Calculated properties

gaseous WHCl3⁻, quartet, anion of: trichlorohydridotungsten / ωB97X-D3(BJ) / zero-point energy: 0.243 eV / lowest harmonic wavenumber: 36 cm-1 / highest harmonic wavenumber: 1966 cm-1
gaseous GeBr⁺, singlet, cation of: bromogermylidyne radical / ωB97X-D3(BJ) / zero-point energy: 0.024 eV / harmonic wavenumber: 389 cm-1
gaseous HCN, name: hydrogen cyanide / ωB97X-D3(BJ) / zero-point energy: 0.451 eV
gaseous IrFCl2, name: dichlorofluoroiridium / ωB97X-D3(BJ) / zero-point energy: 0.121 eV
gaseous InH2(OH)⁺, doublet, cation of: dihydrido(hydroxo)indium / ωB97X-D3(BJ) / zero-point energy: 0.631 eV / lowest harmonic wavenumber: 226 cm-1 / highest harmonic wavenumber: 3678 cm-1
gaseous SiH2(C2H4)⁺, doublet, cation of: (ethylene)dihydridosilicon / ωB97X-D3(BJ) / zero-point energy: 1.889 eV
gaseous Ir(EtCp)2, name: bis(ethylcyclopentadienyl)iridium / ωB97X-D3(BJ) / zero-point energy: 7.660 eV
gaseous Ta(NMe2)5⁺, doublet, cation of: pentakis(dimethylamido)tantalum (PDMAT) / ωB97X-D3(BJ) / zero-point energy: 11.223 eV
gaseous PH2(NMe2), name: (dimethylamino)phosphine / ωB97X-D3(BJ) / zero-point energy: 2.757 eV
gaseous Si(OMe)2(OiPr)⁻, singlet, anion of: isopropoxodimethoxosilicon / ωB97X-D3(BJ) / zero-point energy: 4.970 eV
gaseous CF2ClI⁻, doublet, anion of: chlorodifluoroiodomethane / ωB97X-D3(BJ) / zero-point energy: 0.270 eV / lowest harmonic wavenumber: 69 cm-1 / highest harmonic wavenumber: 1088 cm-1
gaseous TaO2H⁻, doublet, anion of: hydridodioxotantalum / ωB97X-D3(BJ) / zero-point energy: 0.295 eV
gaseous W(CO)4, name: tetracarbonyltungsten / ωB97X-D3(BJ) / zero-point energy: 0.911 eV
gaseous Ti(NMe2)⁻, triplet, anion of: (dimethylamido)titanium / ωB97X-D3(BJ) / zero-point energy: 2.180 eV
gaseous InMe2(SMe)⁺, doublet, cation of: (methanethiolato)dimethylindium / ωB97X-D3(BJ) / zero-point energy: 3.001 eV
gaseous CH2CN, name: cyanomethyl radical / ωB97X-D3(BJ) / zero-point energy: 0.851 eV / lowest harmonic wavenumber: 390 cm-1 / highest harmonic wavenumber: 3307 cm-1
gaseous SiCl2(NCO)⁺, singlet, cation of: dichloro(isocyanato)silicon / ωB97X-D3(BJ) / zero-point energy: 0.505 eV / highest harmonic wavenumber: 2443 cm-1
gaseous CoF(OH)⁻, triplet, anion of: fluoro(hydroxo)cobalt / ωB97X-D3(BJ) / zero-point energy: 0.366 eV
gaseous Ru(NH2)⁺, quintet, cation of: amidoruthenium / ωB97X-D3(BJ) / zero-point energy: 0.644 eV
gaseous PdOBr, name: bromooxopalladium / ωB97X-D3(BJ) / zero-point energy: 0.075 eV
gaseous InMe(iBu)⁻, singlet, anion of: isobutyl(methyl)indium / ωB97X-D3(BJ) / zero-point energy: 4.169 eV
gaseous BMe(OMe)2⁺, doublet, cation of: dimethoxy(methyl)borane / ωB97X-D3(BJ) / zero-point energy: 3.355 eV
gaseous Ge(allyl)2, name: bis(allyl)germanium / ωB97X-D3(BJ) / zero-point energy: 3.862 eV
gaseous PtCl(CO)⁻, singlet, anion of: carbonylchloroplatinum / ωB97X-D3(BJ) / zero-point energy: 0.259 eV / lowest harmonic wavenumber: 86 cm-1 / highest harmonic wavenumber: 2034 cm-1
gaseous IrOBr3⁺, doublet, cation of: tribromooxoiridium / ωB97X-D3(BJ) / zero-point energy: 0.152 eV / lowest harmonic wavenumber: 16 cm-1 / highest harmonic wavenumber: 1023 cm-1
gaseous AlCl2(NSi2H6)⁺, doublet, cation of: dichloro(disilylamido)aluminium / ωB97X-D3(BJ) / zero-point energy: 1.625 eV
gaseous GeBr3, name: tribromogermyl radical / ωB97X-D3(BJ) / zero-point energy: 0.076 eV
gaseous SiF3(NHtBu)⁺, doublet, cation of: (tert-butylamino)trifluorosilane / ωB97X-D3(BJ) / zero-point energy: 4.036 eV
gaseous CH2FCl⁺, doublet, cation of: chlorofluoromethane / ωB97X-D3(BJ) / zero-point energy: 0.748 eV / lowest harmonic wavenumber: 409 cm-1 / highest harmonic wavenumber: 2850 cm-1
gaseous RhI2⁻, triplet, anion of: rhodium diiodide / ωB97X-D3(BJ) / zero-point energy: 0.028 eV
gaseous AlHF2⁻, doublet, anion of: difluorohydridoaluminium / ωB97X-D3(BJ) / zero-point energy: 0.279 eV
gaseous SiMe3(dmp), name: (3-dimethylaminopropyl)trimethylsilane / ωB97X-D3(BJ) / zero-point energy: 7.633 eV